Calculated properties

Sc8C2N3 [C2/m]
functional: isotropic Eliashberg theory in PBEsol
isotropic Eliashberg Tc: 3.4 K

ErZn2 [Imma, orthorhombic]
functional: isotropic Eliashberg theory in r2SCAN
isotropic Eliashberg Tc: 0.4 K

Sc2InS [R-3m]
functional: isotropic Eliashberg theory in r2SCAN
isotropic Eliashberg Tc: 0.0 K

Ti2InN [P63/mmc, hexagonal]
functional: isotropic Eliashberg theory in r2SCAN
isotropic Eliashberg Tc: 1.1 K
experiment: superconducting temperature = 7.3 K (Cr2AlC type, polycrystal, resistivity)

LaNi3Si2 [P63/mmc]
functional: isotropic Eliashberg theory in r2SCAN
isotropic Eliashberg Tc: 1.3 K

Rh4ZnSi2 [C2/m, monoclinic]
functional: isotropic Eliashberg theory in r2SCAN
isotropic Eliashberg Tc: 0.0 K

Ti4C3O [R-3m]
functional: isotropic Eliashberg theory in r2SCAN
isotropic Eliashberg Tc: 6.6 K

LiBa2In7 [P-4m2, tetragonal]
functional: isotropic Eliashberg theory in r2SCAN
isotropic Eliashberg Tc: 0.5 K

Sr2Pd4As3 [I-4m2, tetragonal]
functional: isotropic Eliashberg theory in PBEsol
isotropic Eliashberg Tc: 0.4 K

La2PtGe [Amm2, orthorhombic]
functional: isotropic Eliashberg theory in r2SCAN
isotropic Eliashberg Tc: 0.0 K

La3Al2 [Imm2], spin-orbit: if heavy
functional: isotropic Eliashberg theory in r2SCAN
isotropic Eliashberg Tc: 1.1 K

AlTi3N2 [P63/mmc]
functional: isotropic Eliashberg theory in r2SCAN
isotropic Eliashberg Tc: 3.4 K

Zr8C2N3 [C2/m]
functional: isotropic Eliashberg theory in r2SCAN
isotropic Eliashberg Tc: 1.4 K

Y5Ge3 [P63/mcm]
functional: isotropic Eliashberg theory in r2SCAN
isotropic Eliashberg Tc: 0.0 K

ScTi4N5 [I4/m], spin-orbit: if heavy
functional: isotropic Eliashberg theory in r2SCAN
isotropic Eliashberg Tc: 9.7 K

Ti5VC5 [C2/m]
functional: isotropic Eliashberg theory in r2SCAN
isotropic Eliashberg Tc: 0.4 K